DFT results

| formula | space group | system | method | result |
|---|---|---|---|---|
| CaAuCl3 | P2/m | gap: HSE06, wavelength: 589, thickness: 500 | r²SCAN+rVV10 with independent particles and HSE06's gap | polarization anisotropy of the absorption onset 0.27 eV; α at λ = 589 nm 0.00 per μm; high-frequency dielectric constant ε_∞ in the independent-particle approximation 3.15; Abbe number 35.5 |
| Rb2GeI2Br2 | Fmm2 | gap: HSE06, wavelength: 589, thickness: 500 | r²SCAN+rVV10 with independent particles and HSE06's gap | polarization anisotropy of the absorption onset 1.32 eV; α at λ = 589 nm 8.85 per μm; theoretical maximum solar cell efficiency for a film 500 nm thick 28.1 %; high-frequency dielectric constant ε_∞ in the independent-particle approximation 4.89 |
| NaHfF5 | Cmcm | gap: HSE06, wavelength: 589, thickness: 500 | r²SCAN with independent particles and HSE06's gap | polarization anisotropy of the absorption onset 0.13 eV; α at λ = 589 nm 0.00 per μm; high-frequency dielectric constant ε_∞ in the independent-particle approximation 2.09; Abbe number 92.0 |
| KGa2I3Br4 | P1 | gap: HSE06, wavelength: 589, thickness: 500 | r²SCAN+rVV10 with independent particles and HSE06's gap | polarization anisotropy of the absorption onset 0.12 eV; α at λ = 589 nm 0.00 per μm; theoretical maximum solar cell efficiency for a film 500 nm thick 0.0 %; high-frequency dielectric constant ε_∞ in the independent-particle approximation 3.70; Abbe number 21.1 |
| Si2P4O3F2 | P2_1 | gap: G0W0, wavelength: 589, thickness: 500 | r²SCAN+rVV10 with independent particles and G0W0's gap | polarization anisotropy of the absorption onset 1.78 eV; α at λ = 589 nm 7.02 per μm; theoretical maximum solar cell efficiency for a film 500 nm thick 21.1 %; high-frequency dielectric constant ε_∞ in the independent-particle approximation 4.81 |
| Hf2SnGeTe6 | Cm | gap: G0W0, wavelength: 1064, thickness: 500 | r²SCAN+rVV10 with independent particles and G0W0's gap | polarization anisotropy of the absorption onset 0.33 eV; theoretical maximum solar cell efficiency for a film 500 nm thick 16.9 %; high-frequency dielectric constant ε_∞ in the independent-particle approximation 13.05 |
| CuAl2Ge2As5 | C2 | gap: HSE06, wavelength: 589, thickness: 500 | r²SCAN+rVV10 with independent particles and HSE06's gap | polarization anisotropy of the absorption onset 0.16 eV; α at λ = 589 nm 27.00 per μm; theoretical maximum solar cell efficiency for a film 500 nm thick 27.3 %; high-frequency dielectric constant ε_∞ in the independent-particle approximation 12.38 |
| HfGeAs2Te6 | Cm | gap: G0W0, wavelength: 1064, thickness: 500 | r²SCAN+rVV10 with independent particles and G0W0's gap | polarization anisotropy of the absorption onset 0.40 eV; theoretical maximum solar cell efficiency for a film 500 nm thick 16.3 %; high-frequency dielectric constant ε_∞ in the independent-particle approximation 18.12 |